Computed values

According to r2SCAN meta-GGA, zeta-Fe2N-type ditungsten carbide has a density of 16.89 g/cm³, an energy above competing phases of 110 meV/atom, a cohesive energy of 7.86 eV/atom and a states at Fermi level of 0.45 per eV per atom. In the lab, W2C (hexagonal close-packed, P63/mmc) shows a density of 17.34 g/cm³ (X-ray density). In the lab, W2C (hexagonal) shows a cohesive energy of 8.44 eV per atom (atomization energy from thermochemical data at 298 K).